Ru₂Al₃ (space group P3̄m1) by DFT-HSE06 → density of states N(E) averaged over approximately E_F ± 0.2 eV 0.233 states/eV per atom
Mg2Y3Al (space group P-3m1) by LDA (VWN)+SOC → density of states N(E) averaged over approximately E_F ± 0.2 eV 1.026 states/eV per atom
ScPdNiIn (space group F4̄3m) by DFT-HSE06 → density of states N(E) averaged over approximately E_F ± 0.2 eV 0.419 states/eV per atom, avg. Fermi velocity v_F 7.511 10⁵ m/s, polycrystalline shear modulus in the Voigt-Reuss-Hill approximation 47.30 GPa, VRH Young's modulus 126.2 GPa, elastic modulus C11 164.7 GPa, elastic modulus C12 107.5 GPa
Sn5Ge3 (space group P1) by HISS+SOC → density of states N(E) averaged over approximately E_F ± 0.2 eV 0.070 states/eV per atom
Ta2AuAl (space group I4/mmm) by SOGGA → density of states N(E) averaged over approximately E_F ± 0.2 eV 0.608 states/eV per atom, avg. Fermi velocity v_F 4.405 10⁵ m/s, orientationally averaged unscreened plasma frequency 5.374 eV, unscreened plasma energy in the basal plane 5.974 eV, mean ρ_0 × λ over crystal directions 11.64 10⁻¹⁶ Ω m², in-plane ρλ product 9.806 10⁻¹⁶ Ω m²
Y2AgGa (space group Amm2) by SCAN → density of states N(E) averaged over approximately E_F ± 0.2 eV 0.747 states/eV per atom, avg. Fermi velocity v_F 3.268 10⁵ m/s
Ba₂Cu₂CoO₂Se₂ (space group I4/mmm) by DFT-PBEsol → density of states N(E) averaged over approximately E_F ± 0.2 eV 0.449 states/eV per atom, spin polarization near the Fermi level -56.30 %, polycrystalline shear modulus in the Voigt-Reuss-Hill approximation 38.35 GPa, VRH Young's modulus 98.59 GPa, elastic modulus C11 134.0 GPa, elastic modulus C12 57.01 GPa
TiTa₂Ru₅Al₂ (space group P4/mmm) by DFT-HSE06 → density of states N(E) averaged over approximately E_F ± 0.2 eV 0.154 states/eV per atom